Calculated properties

Q: What does HSE06//r2SCAN+rVV10 give for the reaction OH(surface) + HCl(g) → Cl(surface) + H2O(g) on GaN(0001) surface with 3/4 ML OH and 1/4 ML H₂O atop Ga, after substitution of Cl for 5.7 OH per nm² (1.05 nm² cell) (remark: not checked against measurements; a rebuilt layer, which a real surface needn't reach; the polar slab has an unscreened field; the starting surface has a lower form)?
A: The mean reaction energy (from zero up to this coverage) is -0.47 eV and the mean reaction energy (from 2.9 per nm² up to this coverage) is -0.41 eV.

Task: estimate the HSE06//r2SCAN+rVV10 result for the reaction HBr(g) → Br(surface) + 1/2 H2(g) on bare buckled-dimer Ge(100), p(2×2) cell, following bromine adsorption to 3.1 × 10¹⁴ cm⁻² (1.28 nm² cell) (remark: r2SCAN+rVV10 missed its lab check on metals).
Answer: mean reaction energy (from zero up to this coverage) -1.28 eV

Task: estimate the HSE06//r2SCAN+rVV10 result for the reaction HCl(g) → HCl(surface, split or whole) on AlN(10-10), with one OH on each top Al and one H on each top N, after adsorbing 2.2 HCl per nm² (0.93 nm² cell) (remark: not checked against measurements; a rebuilt layer, which a real surface needn't reach; the starting surface has a lower form).
Answer: mean reaction energy (from zero up to this coverage) -0.94 eV and mean reaction energy (from 1.1 per nm² up to this coverage) -1.31 eV

Q: What does r2SCAN+rVV10 give for the reaction O(surface) + Cl2(g) → 2 Cl(surface) + 1/2 O2(g) on initially bare amorphous HfO2, after replacing 7.5 O per nm² by 2 Cl each (1.20 nm² cell) (remark: not checked against measurements; a rebuilt layer, which a real surface needn't reach; one patch of a glass that a learned potential made; the slab may be too thin)?
A: The mean reaction energy (from zero up to this coverage) is -0.47 eV.

Task: estimate the HSE06//r2SCAN+rVV10 result for the reaction H(g) → H(surface) on 4H-SiC(0001), with one H on each top Si atom, after adsorbing 8.1 H per nm² (0.98 nm² cell) (remark: r2SCAN+rVV10 missed its lab check on metals; a rebuilt layer, which a real surface needn't reach; on the hexagonally stacked one of this polytype's two terraces).
Answer: mean reaction energy (from zero up to this coverage) -2.13 eV

Task: estimate the HSE06//r2SCAN+rVV10 result for the reaction O(surface) + 2 HF(g) → 2 F(surface) + H2O(g) on fluorinated α-Al₂O₃(0001), with 15.3 bridging F per nm², after replacing 1.5 O per nm² by 2 F each (1.37 nm² cell) (remark: not checked against measurements; a rebuilt layer, which a real surface needn't reach).
Answer: mean reaction energy (from zero up to this coverage) -0.07 eV and mean reaction energy (from 0.7 per nm² up to this coverage) -0.11 eV

Task: estimate the r2SCAN+rVV10 result for the reaction O(surface) + 2 HF(g) → 2 F(surface) + H2O(g) on (0001) face of α-quartz (SiO₂), originally adsorbate-free and capped by Si-O-Si bridges, with 1.4 × 10¹⁴ O atoms/cm² each replaced by 2 F (1.44 nm² cell) (remark: not checked against measurements).
Answer: mean reaction energy (from zero up to this coverage) -1.75 eV and mean reaction energy (from 0.7 per nm² up to this coverage) -1.68 eV

Q: What does r2SCAN+rVV10 give for the reaction O(g) → O(surface) on Si₀.₅Ge₀.₅(100)-(2×1) precovered with 1 ML H (one per dimer atom), after adsorptive uptake of 6.5 O/nm² (1.23 nm² cell) (remark: this method missed its lab check on metals; a rebuilt layer, which a real surface needn't reach; one random arrangement of the alloy)?
A: The mean reaction energy (from zero up to this coverage) is -6.68 eV.